Q: What does r2SCAN meta-GGA give for Fe<sub>2</sub>Rh<sub>3</sub>Pd (P4/mmm)?
A: The density of states at the Fermi energy is 0.45 per eV per atom.